[DFT-LDA] In4AlGa3S6Se2, sheet: directionally averaged hole effective mass (harmonic mean) = 3.460 mₑ
[hybrid DFT (HSE06)] (110) half-Heusler YbPdBi surface, 9.4 Å thin film: DOS near E_F (about ±0.2 eV) = 0.575 states/eV per atom
[hybrid DFT (HSE06)] (100) Cu1 In1 Te2 surface (Pmn2_1), 8.8 Å thin film: valence band maximum below the vacuum level = 5.18 eV
[DFT (PBEsol)] (10-10) Al3 Ir1 Ru2 Sc3 surface (P-62m), 11.7 Å thin film: WF = 3.50 eV
[DFT (r2SCAN)] InGa2Te3, neutral Ga-on-Te antisite (site 6 of 6) in a sheet, 36-atom cell: largest atomic spin magnetic moment = 0.170 μ_B
[N12] Ga2 Ir1 O6 (Pnnm): DOS near E_F (about ±0.4 eV) = 0.497 states/eV per atom
[DFT (PBEsol)] BaLa5Sb6 (C2/m), Hf substituting for La (site 3 of 3), 1 in 15: DOS near E_F (about ±0.4 eV) = 0.427 states/eV per atom
[hybrid DFT (HSE06)] TaMoSi (P-62m) (remark: doubtful: it includes the strain energy of another functional's geometry): formation energy = -0.63 eV per atom
[HSEsol+SOC] Ir1 La3 (Pnma): DOS near E_F (about ±0.4 eV) = 0.930 states/eV per atom
[WC] Ag1 Au1 Cs3 I1 (C2/c) (remark: doubtful): directionally averaged hole effective mass (harmonic mean) = 1.162 mₑ
[PET-OMAD-S (machine-learned potential)] TiTaMo4 (Cmmm), (100) surface, 4.4 Å film: specific surface energy = 2.71 J/m^2
[hybrid DFT (HSE06)] (110) In2 P1 Sb1 surface (Amm2), 3.6 Å thin film: calculated band gap E_g = 0.00 eV
[WC] (11-20) Hg1 Mg1 Te2 surface (R3m), 6.9 Å thin film: E_vac − E_CBM = 3.73 eV
[DFT (r2SCAN)] N5 Nb1 Ti3 Zr1 (R3m), V_Nb^0 defect, 40 atoms/cell: average outward displacement of the defect's nearest neighbors = 0.025 angstrom, largest atomic shift in the host crystal = 0.098 angstrom
[DFT (r2SCAN)] MgZn3Se3Te (P3m1): directionally averaged hole effective mass (harmonic mean) = 0.329 mₑ
[hybrid DFT (HSE06)] S2 Sn1 Sr1 (P2_1/m): calculated band gap E_g = 0.91 eV
[DFT (PBEsol)] Cu9 Mg2 Y1 (C2/m), Cu_Mg^0 defect, pure-element reservoirs, 36-atom supercell: E_form = 0.89 eV
[hybrid DFT (HSE06)] (100) P3 Y2 Zr1 surface (I4/mmm), 5.8 Å thin film (remark: doubtful: it includes the strain energy of another functional's geometry): specific surface energy = 1.64 J/m^2
[N12] (110) Pd3 Ti5 surface (P4/mmm), 8.2 Å thin film (remark: doubtful: it includes the strain energy of another functional's geometry): specific surface energy = 2.05 J/m^2
[HSEsol] (11-20) Co1 Ge2 Pd1 Si2 surface (R3m), 5.9 Å thin film: DOS near E_F (about ±0.2 eV) = 0.339 states/eV per atom
[mBEEF] Be2ZnCd2SSe4 (Cm) (remark: doubtful: it includes the strain energy of another functional's geometry): formation energy = -0.75 eV per atom
[SCAN+rVV10] NiAs-type ScTe: DOS near E_F (about ±0.4 eV) = 0.730 states/eV per atom
[HSE06+D3(BJ)] HgO (P3221), H substituting for O, 16.7% H: calculated max. energy gap near E_F = 0.258 eV, calculated gap between the highest occupied and lowest unoccupied levels = 0.000 eV; vs experiment: undoped HgO (Pnma): band gap = 2.19 eV (photoconductivity)
[DFT (PBEsol)] (11-20) Co2 Cu2 In3 Sb3 surface (P3m1), 6.2 Å thin film: calculated band gap E_g = 0.00 eV